DFT results

vertical HfNBr/InSe heterostructure of monolayers / r2SCAN+rVV10 with HSE06 band edges (remark: this method failed a lab check: barrier for holes) / VBO (bottom layer relative to the top layer): 0.576 eV
vertical PtSSe/HfSe2 heterostructure of monolayers / HSE06 with r2SCAN's spin-orbit shift / calculated bandgap of the bottom layer: 1.13 eV / calculated bandgap of the top layer: 2.11 eV
junction between GaAs1−xPx (x = 0.875) and GaP (substrate: GaP(001)) / HSE06 + SOC / CBO (second layer relative to the first layer): 0.00760 eV / VBO (first layer relative to the second layer): 0.116 eV / calculated bandgap of the first layer: 2.09 eV / calculated bandgap of the second layer: 2.22 eV
LiN3Si2 [Cmc2_1] / r2SCAN+rVV10 / magnetic moment: 0.00 Bohr magnetons per atom
trigonal Pr2O3(01-11)/chalcopyrite AgGaTe2(110) junction / r2SCAN+rVV10 with HSE06 band edges (remark: 4f levels left out) / VBO (film relative to the substrate): -2.32 eV / CBO (film relative to the substrate): 1.81 eV
cubic SiGe(110)/cubic TiPtSn(110) / r2SCAN+rVV10 / work of separation W_sep: 2.41 J m⁻² / d_min (film–substrate): 2.36 Å
vertical SnSe2/MoxW1−xTe2 (x = 0.5) heterostructure of monolayers / r2SCAN+rVV10 (remark: unreliable, as it has next to no gap) / areal binding energy: 15.4 meV/Å² / interlayer distance d: 3.66 Å / interface dipole potential step: 0.354 eV
hexagonal Ru2B3(10-10)/tetragonal ZnGeAs2(101) / r2SCAN+rVV10 / d_min (film–substrate): 2.03 Å / interfacial dipole energy: 0.655 eV